Calculated properties

With the Boltzmann equation for a metal (on r2SCAN's electron-phonon coupling, with PBEsol's spin-orbit correction), we obtain for Sc4NiPt2 [R-3m] a mean free path of electrons at 300 K in r2SCAN, with any correction for spin-orbit coupling of 8.7 nm, a phonon-limited resistivity at 300 K of 24.79 μΩ cm, a resistivity at 300 K of a square wire 8 nm wide in r2SCAN, with any correction for spin-orbit coupling of 46.8 μΩ cm, a Drude lifetime of the electrons at 300 K in r2SCAN, with any correction for spin-orbit coupling of 20.3 fs, a ratio of the highest to the lowest resistivity by direction in r2SCAN, with any correction for spin-orbit coupling of 1.22 and a phonon-limited resistivity at 300 K along the best direction in r2SCAN, with any correction for spin-orbit coupling of 23.31 μΩ cm.

Calculations on tetragonal CaNiSiN [P4/nmm, No. 129] with phonons alone in r2SCAN, at 300 K yield a mean free path of electrons at 300 K in r2SCAN, with any correction for spin-orbit coupling of 9.5 nm and a phonon-limited resistivity at 300 K of 27.34 μΩ cm.

Calculations on Sc2N [R-3m] with phonons alone in r2SCAN, at 300 K yield a mean free path of electrons at 300 K in r2SCAN, with any correction for spin-orbit coupling of 4.5 nm and a phonon-limited resistivity at 300 K of 32.04 μΩ cm.

Calculations on tetragonal ScZr4N5 [I4/m, No. 87] with phonons alone in r2SCAN, at 300 K yield a mean free path of electrons at 300 K in r2SCAN, with any correction for spin-orbit coupling of 6.1 nm and a phonon-limited resistivity at 300 K of 15.19 μΩ cm.

Calculations on monoclinic Ac3Cu2Ge4 [C2/m, No. 12] with the Boltzmann equation for a metal (on r2SCAN's electron-phonon coupling, with PBEsol's spin-orbit correction) yield a mean free path of electrons at 300 K in r2SCAN, with any correction for spin-orbit coupling of 4.7 nm, a phonon-limited resistivity at 300 K in r2SCAN, with any correction for spin-orbit coupling of 70.71 μΩ cm, a resistivity at 300 K of a square wire 8 nm wide in r2SCAN, with any correction for spin-orbit coupling of 67.7 μΩ cm, a Drude lifetime of the electrons at 300 K of 10.1 fs, a ratio of the highest to the lowest resistivity by direction in r2SCAN, with any correction for spin-orbit coupling of 4.84 and a phonon-limited resistivity at 300 K along the best direction in r2SCAN, with any correction for spin-orbit coupling of 47.35 μΩ cm.

Calculations on orthorhombic Sc3AuN [Imma, No. 74] with the Boltzmann equation for a metal (on r2SCAN's electron-phonon coupling, with PBEsol's spin-orbit correction) yield a mean free path of electrons at 300 K in r2SCAN, with any correction for spin-orbit coupling of 2.7 nm, a phonon-limited resistivity at 300 K of 95.42 μΩ cm, a resistivity at 300 K of a square wire 8 nm wide in r2SCAN, with any correction for spin-orbit coupling of 101.9 μΩ cm, a Drude lifetime of the electrons at 300 K in r2SCAN, with any correction for spin-orbit coupling of 7.7 fs, a ratio of the highest to the lowest resistivity by direction in r2SCAN, with any correction for spin-orbit coupling of 1.38 and a phonon-limited resistivity at 300 K along the best direction in r2SCAN, with any correction for spin-orbit coupling of 80.36 μΩ cm.

With phonons alone in r2SCAN, at 300 K, we obtain for alpha-V3S a mean free path of electrons at 300 K in r2SCAN, with any correction for spin-orbit coupling of 1.3 nm and a phonon-limited resistivity at 300 K of 185.84 μΩ cm.

Calculations on cubic ErPdCu4 [F-43m, No. 216] with phonons alone in r2SCAN, at 300 K yield a mean free path of electrons at 300 K in r2SCAN, with any correction for spin-orbit coupling of 8.6 nm and a phonon-limited resistivity at 300 K of 16.45 μΩ cm.

Calculations on TiVTc2 [Fm-3m] with phonons alone in r2SCAN, at 300 K yield a mean free path of electrons at 300 K in r2SCAN, with any correction for spin-orbit coupling of 8.8 nm and a phonon-limited resistivity at 300 K in r2SCAN, with any correction for spin-orbit coupling of 9.04 μΩ cm.

With phonons alone in r2SCAN, at 300 K, we obtain for tetragonal Sc5SiSe4 [I4/m, No. 87] a mean free path of electrons at 300 K in r2SCAN, with any correction for spin-orbit coupling of 6.0 nm and a phonon-limited resistivity at 300 K of 27.72 μΩ cm.

With phonons alone in r2SCAN, at 300 K, we obtain for monoclinic La3Cu2Ge4 [C2/m, No. 12] a mean free path of electrons at 300 K in r2SCAN, with any correction for spin-orbit coupling of 4.3 nm and a phonon-limited resistivity at 300 K in r2SCAN, with any correction for spin-orbit coupling of 68.69 μΩ cm.

Calculations on orthorhombic Y2CuSn6 [Cmmm, No. 65] with the Boltzmann equation for a metal (on r2SCAN's electron-phonon coupling, with PBEsol's spin-orbit correction) yield a mean free path of electrons at 300 K in r2SCAN, with any correction for spin-orbit coupling of 11.7 nm, a phonon-limited resistivity at 300 K in r2SCAN, with any correction for spin-orbit coupling of 20.97 μΩ cm, a resistivity at 300 K of a square wire 8 nm wide in r2SCAN, with any correction for spin-orbit coupling of 32.7 μΩ cm, a Drude lifetime of the electrons at 300 K in r2SCAN, with any correction for spin-orbit coupling of 13.0 fs, a ratio of the highest to the lowest resistivity by direction of 3.69 and a phonon-limited resistivity at 300 K along the best direction of 13.85 μΩ cm.

Calculations on tetragonal Ta2PtBe2 [P4/mbm, No. 127] with the Boltzmann equation for a metal (on r2SCAN's electron-phonon coupling, with PBEsol's spin-orbit correction) yield a mean free path of electrons at 300 K in r2SCAN, with any correction for spin-orbit coupling of 7.4 nm, a phonon-limited resistivity at 300 K of 44.67 μΩ cm, a resistivity at 300 K of a square wire 8 nm wide in r2SCAN, with any correction for spin-orbit coupling of 47.0 μΩ cm, a Drude lifetime of the electrons at 300 K in r2SCAN, with any correction for spin-orbit coupling of 16.4 fs, a ratio of the highest to the lowest resistivity by direction in r2SCAN, with any correction for spin-orbit coupling of 1.95 and a phonon-limited resistivity at 300 K along the best direction in r2SCAN, with any correction for spin-orbit coupling of 30.20 μΩ cm.

Calculations on Hf2Si [I4/mcm] with the Boltzmann equation for a metal (on r2SCAN's electron-phonon coupling, with PBEsol's spin-orbit correction) yield a mean free path of electrons at 300 K in r2SCAN, with any correction for spin-orbit coupling of 10.1 nm, a phonon-limited resistivity at 300 K in r2SCAN, with any correction for spin-orbit coupling of 24.37 μΩ cm, a resistivity at 300 K of a square wire 8 nm wide in r2SCAN, with any correction for spin-orbit coupling of 23.0 μΩ cm, a Drude lifetime of the electrons at 300 K in r2SCAN, with any correction for spin-orbit coupling of 16.7 fs, a ratio of the highest to the lowest resistivity by direction in r2SCAN, with any correction for spin-orbit coupling of 2.38 and a phonon-limited resistivity at 300 K along the best direction in r2SCAN, with any correction for spin-orbit coupling of 14.95 μΩ cm.

With phonons alone in r2SCAN, at 300 K, we obtain for tetragonal Sc3Mg2Zr [P4/mmm, No. 123] a mean free path of electrons at 300 K in r2SCAN, with any correction for spin-orbit coupling of 5.0 nm and a phonon-limited resistivity at 300 K in r2SCAN, with any correction for spin-orbit coupling of 44.20 μΩ cm.

With the Boltzmann equation for a metal (on r2SCAN's electron-phonon coupling, with PBEsol's spin-orbit correction), we obtain for monoclinic Y3Hf2N4 [C2/m, No. 12] a mean free path of electrons at 300 K in r2SCAN, with any correction for spin-orbit coupling of 5.9 nm, a phonon-limited resistivity at 300 K of 58.83 μΩ cm, a resistivity at 300 K of a square wire 8 nm wide in r2SCAN, with any correction for spin-orbit coupling of 66.9 μΩ cm, a Drude lifetime of the electrons at 300 K in r2SCAN, with any correction for spin-orbit coupling of 10.8 fs, a ratio of the highest to the lowest resistivity by direction in r2SCAN, with any correction for spin-orbit coupling of 2.39 and a phonon-limited resistivity at 300 K along the best direction in r2SCAN, with any correction for spin-orbit coupling of 41.68 μΩ cm.

Calculations on tetragonal Hf2SbO2 [I4/mmm, No. 139] with the Boltzmann equation for a metal (on r2SCAN's electron-phonon coupling, with PBEsol's spin-orbit correction) yield a mean free path of electrons at 300 K in r2SCAN, with any correction for spin-orbit coupling of 9.0 nm, a phonon-limited resistivity at 300 K in r2SCAN, with any correction for spin-orbit coupling of 30.56 μΩ cm, a resistivity at 300 K of a square wire 8 nm wide in r2SCAN, with any correction for spin-orbit coupling of 33.8 μΩ cm, a Drude lifetime of the electrons at 300 K in r2SCAN, with any correction for spin-orbit coupling of 15.9 fs, a ratio of the highest to the lowest resistivity by direction of 8.01 and a phonon-limited resistivity at 300 K along the best direction of 21.64 μΩ cm.

With the Boltzmann equation for a metal (on r2SCAN's electron-phonon coupling, with PBEsol's spin-orbit correction), we obtain for inverse perovskite Ca3TlN a mean free path of electrons at 300 K in r2SCAN, with any correction for spin-orbit coupling of 4.9 nm, a phonon-limited resistivity at 300 K of 47.96 μΩ cm, a resistivity at 300 K of a square wire 8 nm wide in r2SCAN, with any correction for spin-orbit coupling of 60.9 μΩ cm, a Drude lifetime of the electrons at 300 K in r2SCAN, with any correction for spin-orbit coupling of 11.3 fs, a ratio of the highest to the lowest resistivity by direction in r2SCAN, with any correction for spin-orbit coupling of 1.00 and a phonon-limited resistivity at 300 K along the best direction in r2SCAN, with any correction for spin-orbit coupling of 47.96 μΩ cm.